{"formula": "Al2HfMgO6", "sg": "R3", "case": "on the lattice of MgSc2HfO6", "xc": "DFT (PBEsol)", "static relative permittivity": 25.3}
{"formula": "BaLaCuS3", "sg": "Cmcm", "xc": "DFT (PBEsol)", "static relative permittivity": 14.7}
{"formula": "Ag3C6Cs2K", "sg": "C2/m", "xc": "DFT (PBEsol)", "remark": "doubtful: it relaxed to a cell whose proportions differ from the given one's by over 8%", "static relative permittivity": 7.5}
{"formula": "Al4As2PSb", "sg": "R3m", "xc": "DFT (PBEsol)", "remark": "doubtful", "static relative permittivity": 12.0}
{"formula": "AsCsK2O4", "sg": "I-42m", "case": "at 5 GPa", "xc": "DFT (r2SCAN)", "static relative permittivity": 7.7}
{"formula": "Li3Na3Po2Te", "sg": "Imm2", "case": "+0.75% uniaxial strain along [001]", "xc": "DFT (PBEsol)", "static relative permittivity": 9.3}
{"formula": "As3N4O4Sb", "sg": "P1", "xc": "DFT (PBEsol)", "static relative permittivity": 8.1}
{"formula": "GaHPRb", "sg": "P6_3mc", "case": "on the lattice of RbAlPH", "xc": "DFT (r2SCAN)", "static relative permittivity": 8.8}